Calculated properties

compound & symmetry & system & theory & remark & result \\
\hline
alpha-Al2O3 & R-3c & La on Al's site next to interstitial O, charge -1, spin 1/2, about C1 symmetry & r2SCAN on HSE06 geometries & this charge is never the stable one & net spin on all the Al atoms -0.02 electrons; net spin on all the La atoms 0.01 electrons; net spin on all the O atoms 1.01 electrons \\
wurtzite aluminium nitride & No. 186 & hydrogen at an interstitial site complexed with a substitutional lithium impurity at the aluminum site, 0 charge state, S = 1/2, symmetry close to Cs & HSE06 & - & net spin on all the Al atoms 0.00 electrons; net spin on all the H atoms 0.00 electrons; net spin on all the Li atoms 0.04 electrons; net spin on all the N atoms 0.96 electrons \\